DFT results

Formula, Symmetry, System, Functional, Remark, Result, observed
ZrTiI4, Pmn21, -, r²SCAN+rVV10, -, largest local moment 1.26 μB; magnetization 0.00 T; energy of the lowest non-ferromagnetic order relative to the ferromagnetic state -128.6 meV per magnetic atom, -
LaY2GaO6, "P21, No. 4", -, DFT-HSE06, -, calculated energy gap 6.2 eV, -
Cu2GaI5, C2, -, HSE06+D3, -, calculated energy gap 2.5 eV, -
Ta2Mo2BP, "P-6, No. 174", -, DFT-r2SCAN, -, atomic volume 14 Å³/atom, -
Na5LiO3, "P2/c, No. 13", -, DFT-PBE, -, atomic volume 14 Å³/atom, -
L12 CoNi3, -, -, DFT-PBE, -, atomic volume 11 Å³/atom, -
Zr2Nb3Si4, "P41212, No. 92", -, DFT-r2SCAN, -, atomic volume 17 Å³/atom, -
CdBe3S4, "P-43m, No. 215", -, HSEsol, -, calculated energy gap 4.0 eV, -
CsTmZnTe3, "Cmcm, No. 63", -, r²SCAN+rVV10, -, density 5.95 g/cm³; decomposition energy (negative if stable) -26 meV per atom, "density = 5.955 g/cm³ (orthorhombic, 153 K, calculated from X-ray cell)"
YMgAl, P-62m, -, DFT-PBE, -, density 3.27 g/cm³; decomposition energy (negative if stable) -14 meV per atom; cohesive energy (E_coh) 3.38 eV per atom; density of states at the Fermi level 0.19 per eV per atom, -
europium(III) borate (EuBO3), "R3m, No. 160", -, r²SCAN+rVV10, -, formation energy -2.9 eV per atom, -
Na2LiLuI6, "C2, No. 5", -, DFT-HSE06, -, calculated energy gap 4.7 eV, -
Li2Ni3Co2O8, "P-1, No. 2", -, r²SCAN+U, -, density 5.35 g/cm³; decomposition energy (negative if stable) 69 meV per atom; density of states at the Fermi level 0.21 per eV per atom, -
Rb2Hg2Te3, "I4/mmm, No. 139", spin polarisation off, HSEsol, -, atomic volume 35 Å³/atom, -
LaMoZn12, "Fm-3c, No. 226", -, DFT-r2SCAN, the magnetic order is undecided, largest local moment 1.59 μB; magnetization 0.15 T; magnitude of the spin polarization at the Fermi level 6 %, -
Be2MoI2Cl5, "Pc, No. 7", -, r²SCAN+U, -, largest local moment 2.16 μB; magnetization 0.00 T; energy of the lowest non-ferromagnetic order relative to the ferromagnetic state -104 meV per magnetic atom, -
Tl2Cl3, R-3, -, r²SCAN+rVV10, -, B0 17 GPa, -
Hg7O6Cl2, "P-1, No. 2", -, DFT-r2SCAN, -, atomic volume 19 Å³/atom, -
CoVO3, "Cmcm, No. 63", -, DFT-r2SCAN, -, atomic volume 14 Å³/atom, -
LaSbAs, P4/nmm, -, DFT-PBE, -, net magnetic moment μ 0.0 μB per atom, -
Ba2SrBN3, "P4mm, No. 99", -, r²SCAN+rVV10, -, formation energy -1.1 eV per atom, -
Mn2C, "Pnnm, No. 58", "double counting: fixed, kelvin: 600", PBEsol+DMFT at 600 K with a fixed double counting, -, "proportion of states on the magnetic ions at the poorer edge of the DMFT band gap, defined as 0 if the gap is absent or set by a broad band 0.0 %", -
KCrSn2O6, "P2/m, No. 10", -, r²SCAN+U, -, formation energy -2.0 eV per atom, -
Na3Ni4O8, "P1, No. 1", -, r²SCAN+U, -, atomic volume 10 Å³/atom, -
Lu3PbB, Pm-3m, -, DFT-r2SCAN, -, B0 74 GPa, -
LiZn2InSe4, "I-4, No. 82", -, G₀W₀@r²SCAN, -, "calculated minimum direct gap minus fundamental gap from G0W0, excluding exciton binding 0.00 eV", -
Mg2CoNi3, "R-3m, No. 166", -, DFT-r2SCAN, -, formation energy -0.1 eV per atom, -
VFeRu2, "Fm-3m, No. 225", -, DFT-r2SCAN, -, density 9.67 g/cm³; cohesive energy (E_coh) 5.70 eV per atom; density of states at the Fermi level 0.286 per eV per atom, -
LiBaBi, "P63/mmc, No. 194", -, DFT-HSE06, -, calculated direct gap Eg^dir 1.16 eV; density 5.88 g/cm³, -
LiNiF4, "C2, No. 5", -, r²SCAN+U, the magnetic order is undecided, energy of the lowest non-ferromagnetic order relative to the ferromagnetic state -0.4 meV per magnetic atom, -
ThI2Br2, "I41md, No. 109", -, DFT-HSE06, -, calculated energy gap 3.4 eV, -
Ni6Ge2Si, "P-62m, No. 189", -, DFT-PBE, -, elastic shear modulus 38.1 GPa; E 105 GPa, -